With DFT-r2SCAN, we obtain for monoclinic Sc4SiPTe2 in P2/m a mean Bader basin volume (Sc) of 11.7 Å³, a mean Bader basin volume (Si) of 31.1 Å³, a mean Bader basin volume (P) of 29.6 Å³ and a mean Bader basin volume (Te) of 36.4 Å³. Calculations on tetragonal cesium osmium oxide Cs4OsO4 in I4/m with DFT-r2SCAN yield a volume of 24.7 Å³ per atom. With DFT-r2SCAN, we obtain for tetragonal Ni4RuGa5 intermetallic in P4/mmm a volume of 12.3 Å³ per atom. Calculations on monoclinic C10H6N8 in P21/c with r²SCAN+rVV10 yield a mean Bader basin volume (C) of 8.5 Å³, a mean Bader basin volume (H) of 6.0 Å³ and a mean Bader basin volume (N) of 14.5 Å³. With DFT-r2SCAN, we obtain for Cs2OsF6 in I4/mmm an electrons per atom (filled shells, Cs 5p) of 6.0, a band centre from the valence band top (filled shells, Cs 5p) of -8.15 eV, an electrons per atom (filled shells, Os 5d) of 5.4, a band centre from the valence band top (filled shells, Os 5d) of -4.04 eV, an electrons per atom (filled shells, F 2p) of 5.6 and a band centre from the valence band top (filled shells, F 2p) of -5.57 eV. Calculations on monoclinic C5H8CuO5 in P21/c with r²SCAN+rVV10 yield a mean Bader charge (Cu) of 1.27 e, a mean Bader charge (H) of 0.19 e, a mean Bader charge (C) of 0.68 e and a mean Bader charge (O) of -1.23 e. With DFT-r2SCAN, we obtain for rhombohedral iron titanium sulfide FeTi3S6 in R-3 a states at the Fermi level per eV per atom of its element (Fe 3d) of 0.62, a states at the Fermi level per eV per atom of its element (Ti 3d) of 0.79 and a states at the Fermi level per eV per atom of its element (S 3p) of 0.062. With r²SCAN shifted to the HSE06 gap, we obtain for monoclinic strontium fluoride SrF3 in P21/m a refractive index at 589 nm (perpendicular to the ab plane) of 1.45, a refractive index at 589 nm (along b) of 1.46 and a refractive index at 589 nm (along a) of 2.22.